{"formula": "ScPO4", "sg": "Cmcm, No. 63", "xc": "r2SCAN meta-GGA", "density [g/cm³]": 3.29, "energy above competing phases [meV/atom]": 60, "cohesive energy [eV/atom]": 6.22, "measured": "ScPO4 (tetragonal, I41/amd): density 3.7 g/cm³"}
{"formula": "YAg3Al2", "sg": "P6/mmm, No. 191", "xc": "r2SCAN meta-GGA", "density [g/cm³]": 6.73, "energy above competing phases [meV/atom]": 73, "states at Fermi level [per eV per atom]": 0.41}
{"formula": "ZrNbGa", "sg": "I4/mmm, No. 139", "xc": "DFT (PBEsol)", "density [g/cm³]": 7.64, "states at Fermi level [per eV per atom]": 0.88}
{"formula": "Mn2Cr2Te5", "sg": "R-3m", "xc": "r²SCAN+rVV10", "density [g/cm³]": 6.31, "energy above competing phases [meV/atom]": 58, "cohesive energy [eV/atom]": 3.44, "states at Fermi level [per eV per atom]": 0.20}
{"formula": "LiMnN2", "sg": "P63/mmc", "xc": "r2SCAN meta-GGA", "density [g/cm³]": 4.72, "energy above competing phases [meV/atom]": 180, "cohesive energy [eV/atom]": 3.96}
{"formula": "K2CuBr3", "sg": "Pnma, No. 62", "xc": "r²SCAN+rVV10", "density [g/cm³]": 3.65, "energy above competing phases [meV/atom]": 3, "cohesive energy [eV/atom]": 3.17}
{"formula": "Ba2Ca2TlAs", "sg": "P4mm, No. 99", "xc": "r2SCAN meta-GGA", "density [g/cm³]": 4.85, "energy above competing phases [meV/atom]": 29, "cohesive energy [eV/atom]": 2.98, "states at Fermi level [per eV per atom]": 0.23}
{"formula": "CaMg2GaN3", "sg": "P6_3/mmc, No. 194", "xc": "r2SCAN meta-GGA", "density [g/cm³]": 3.78, "energy above competing phases [meV/atom]": 98, "cohesive energy [eV/atom]": 4.05}
{"formula": "CaSnSb2", "sg": "P4/mmm", "xc": "DFT (PBEsol)", "density [g/cm³]": 5.63, "states at Fermi level [per eV per atom]": 0.84}
{"formula": "TlSCN", "sg": "Pbcm, No. 57", "xc": "r2SCAN meta-GGA", "density [g/cm³]": 5.02, "energy above competing phases [meV/atom]": 165, "cohesive energy [eV/atom]": 4.37, "measured": "density 4.96 g/cm³"}
{"formula": "LuScOsPt", "sg": "F-43m", "xc": "DFT (PBEsol)", "density [g/cm³]": 14.36, "states at Fermi level [per eV per atom]": 0.25}
{"formula": "NiMnIn2O6", "sg": "R3", "xc": "r²SCAN+U", "density [g/cm³]": 6.68, "energy above competing phases [meV/atom]": 50}
{"formula": "K6Li8Sb3", "sg": "P-3m1", "xc": "r2SCAN meta-GGA", "density [g/cm³]": 1.74, "energy above competing phases [meV/atom]": 26, "cohesive energy [eV/atom]": 1.98}
{"formula": "tetragonal BaO2", "xc": "r²SCAN+rVV10", "density [g/cm³]": 5.74, "energy above competing phases [meV/atom]": -218, "cohesive energy [eV/atom]": 4.81, "measured": "density 5.43 g/cm³ (tetragonal)"}
{"formula": "Tc4Pt2H", "sg": "Cm, No. 8", "xc": "r2SCAN meta-GGA", "density [g/cm³]": 14.66, "energy above competing phases [meV/atom]": 119, "cohesive energy [eV/atom]": 5.66, "states at Fermi level [per eV per atom]": 0.65}
{"formula": "Pb2ScNbO6", "sg": "R3m, No. 160", "xc": "r²SCAN+rVV10", "density [g/cm³]": 7.91, "energy above competing phases [meV/atom]": 4, "cohesive energy [eV/atom]": 6.00}
{"formula": "TiCoAs", "sg": "Pnma", "xc": "r2SCAN meta-GGA", "density [g/cm³]": 7.57, "energy above competing phases [meV/atom]": 95, "cohesive energy [eV/atom]": 4.86, "states at Fermi level [per eV per atom]": 0.19}
{"formula": "LiTi3P4", "sg": "R-3m, No. 166", "xc": "r2SCAN meta-GGA", "density [g/cm³]": 3.47, "energy above competing phases [meV/atom]": 85, "cohesive energy [eV/atom]": 4.70, "states at Fermi level [per eV per atom]": 0.36}
{"formula": "Li6PdSi2", "sg": "P3m1, No. 156", "xc": "r2SCAN meta-GGA", "density [g/cm³]": 2.72, "cohesive energy [eV/atom]": 2.86, "states at Fermi level [per eV per atom]": 0.35}
{"formula": "BiIrBr6", "sg": "R3, No. 146", "xc": "optB86b-vdW", "density [g/cm³]": 5.97}
{"formula": "NaScCr2O8", "sg": "C2/m", "xc": "r2SCAN meta-GGA", "density [g/cm³]": 2.94, "cohesive energy [eV/atom]": 5.23}
{"formula": "KOCN", "sg": "R3m, No. 160", "xc": "r2SCAN meta-GGA", "density [g/cm³]": 1.70, "energy above competing phases [meV/atom]": 11, "cohesive energy [eV/atom]": 5.10}
{"formula": "r-BN", "xc": "r²SCAN+D4", "density [g/cm³]": 2.32, "energy above competing phases [meV/atom]": -1247, "measured": "density 2.25 g/cm³ (rhombohedral)"}
{"formula": "CaGaCl3", "sg": "R-3, No. 148", "xc": "vdW-DF3-opt2", "density [g/cm³]": 2.49}